1. rhombohedral BaSrLaRuO6 (#146): PBEsol+SOC (remark: not the ground state; doubtful: it includes the strain energy of another functional's geometry) enthalpy of mixing ΔH_mix from the R-3 end members Ba2LaRuO6 and Sr2LaRuO6 6.110 meV per atom